Within r²SCAN+D4, Y2O2(CN2) (space group P-3m1) is found to have a net magnetic moment μ of 0.00 Bohr magnetons per atom.
Within r2SCAN, CaAg$_{6}$P (space group Cmcm, No. 63) is found to have a net magnetic moment μ of 0.00 Bohr magnetons per atom.
Within r²SCAN+rVV10, LiBi$_{3}$ (space group P4/mmm, No. 123) is found to have a net magnetic moment μ of 0.00 Bohr magnetons per atom.
Within r²SCAN+rVV10, NaLi$_{4}$InO$_{4}$ (space group P2/c, No. 13) is found to have a net magnetic moment μ of 0.00 Bohr magnetons per atom.
CsAlAs$_{2}$ (space group P4$_{2}$/mnm, No. 136) was studied in r²SCAN+rVV10, where its net magnetic moment μ equals 0.00 Bohr magnetons per atom.
Within r²SCAN+rVV10, NaLaSnSe4 (space group P21) is found to have a net magnetic moment μ of 0.00 Bohr magnetons per atom.
Ba2TaSbO6 (space group Fm-3m) was studied in r²SCAN+rVV10, where its net magnetic moment μ equals 0.00 Bohr magnetons per atom.
Sn$_{2}$PoTe (space group P4/mmm, No. 123) was studied in r2SCAN, where its net magnetic moment μ equals 0.00 Bohr magnetons per atom.
double perovskite Cl6Cs2NaSb (space group Fm-3m, no. 225) was studied in HSE06, where its net magnetic moment μ equals 0.00 Bohr magnetons per atom.
BaLaAgCl6 (space group P3) was studied in r²SCAN+rVV10, where its net magnetic moment μ equals 0.00 Bohr magnetons per atom.
TlAs (space group P-3m1) was studied in r2SCAN, where its net magnetic moment μ equals 0.00 Bohr magnetons per atom.
antifluorite Li$_{2}$Te was studied in HSE06, where its net magnetic moment μ equals 0.00 Bohr magnetons per atom.
alpha-SnS was studied in rev-vdW-DF2, where its net magnetic moment μ equals 0.00 Bohr magnetons per atom.
Within r²SCAN+rVV10, Ca$_{3}$Cu$_{2}$Al$_{2}$As$_{4}$ (space group R$\bar{3}$m, No. 166) is found to have a net magnetic moment μ of 0.00 Bohr magnetons per atom.
Within r2SCAN, CaIrGe2 (space group Cmcm) is found to have a net magnetic moment μ of 0.00 Bohr magnetons per atom.
Tl$_{2}$SnAs$_{2}$Se$_{6}$ (space group P$\bar{3}$, No. 147) was studied in r²SCAN+rVV10, where its net magnetic moment μ equals 0.00 Bohr magnetons per atom.
Within r2SCAN, Ga$_{2}$Al$_{4}$Si$_{5}$P$_{5}$ (space group P$\bar{4}$m2, No. 115) is found to have a net magnetic moment μ of 0.00 Bohr magnetons per atom.
Within r2SCAN, Y$_{5}$In$_{3}$ (space group P6$_{3}$/mcm, No. 193) is found to have a net magnetic moment μ of 0.00 Bohr magnetons per atom.
Mg$_{2}$OsH$_{6}$ (space group R$\bar{3}$, No. 148) was studied in r²SCAN+rVV10, where its net magnetic moment μ equals 0.00 Bohr magnetons per atom.
Within rev-vdW-DF2, Pd$_{2}$SBr$_{2}$ (space group I4$_{1}$/amd, No. 141) is found to have a net magnetic moment μ of 0.00 Bohr magnetons per atom.
SeO2 (space group P42/mbc) was studied in r2SCAN, where its net magnetic moment μ equals 0.00 Bohr magnetons per atom.
Lu$_{3}$H$_{2}$O$_{3}$I (space group R3m, No. 160) was studied in r²SCAN+D3, where its net magnetic moment μ equals 0.00 Bohr magnetons per atom.
Within r2SCAN, Hf2Ta3Pd (space group P4/mmm) is found to have a net magnetic moment μ of 0.00 Bohr magnetons per atom.
LiSiON (space group Pca2$_{1}$, No. 29) was studied in r²SCAN+rVV10, where its net magnetic moment μ equals 0.00 Bohr magnetons per atom.